{"compound": "W17O47", "space_group": "P2/m", "method": "r²SCAN+U", "average QTAIM charge of W [e]": 3.11, "average QTAIM charge of O [e]": -1.12}
{"compound": "VMn2Ru3", "space_group": "P4/mmm", "method": "DFT (r2SCAN)", "average QTAIM charge of V [e]": 1.18, "average QTAIM charge of Mn [e]": 0.69, "average QTAIM charge of Ru [e]": -0.85}
{"compound": "C6H4Ag2AsNO6", "space_group": "#4", "method": "r²SCAN+rVV10", "average QTAIM charge of Ag [e]": 0.65, "average QTAIM charge of C [e]": 0.11, "average QTAIM charge of As [e]": 2.50, "average QTAIM charge of O [e]": -0.96, "average QTAIM charge of N [e]": 0.30, "average QTAIM charge of H [e]": 0.24}
{"compound": "TlAgBe2Cl6", "space_group": "C2/c", "method": "DFT (r2SCAN)", "average QTAIM charge of Tl [e]": 0.79, "average QTAIM charge of Ag [e]": 0.64, "average QTAIM charge of Be [e]": 1.73, "average QTAIM charge of Cl [e]": -0.81}
{"compound": "nickel cobalt vanadium oxide (NiCoV4O12)", "space_group": "#1", "method": "r²SCAN+U", "average QTAIM charge of Ni [e]": 1.44, "average QTAIM charge of Co [e]": 1.52, "average QTAIM charge of V [e]": 2.31, "average QTAIM charge of O [e]": -1.02}
{"compound": "potassium plutonium vanadium bromide (KPuVBr6)", "space_group": "#163", "method": "r²SCAN+U", "average QTAIM charge of K [e]": 0.87, "average QTAIM charge of Pu [e]": 1.95, "average QTAIM charge of V [e]": 1.37, "average QTAIM charge of Br [e]": -0.70}
{"compound": "SnSiTe3", "space_group": "#12", "method": "r²SCAN+rVV10", "average QTAIM charge of Sn [e]": 0.65, "average QTAIM charge of Si [e]": 0.73, "average QTAIM charge of Te [e]": -0.46}
{"compound": "Cs2LiCoO4", "space_group": "Fddd", "method": "r²SCAN+U", "average QTAIM charge of Cs [e]": 0.88, "average QTAIM charge of Li [e]": 0.88, "average QTAIM charge of Co [e]": 1.66, "average QTAIM charge of O [e]": -1.07}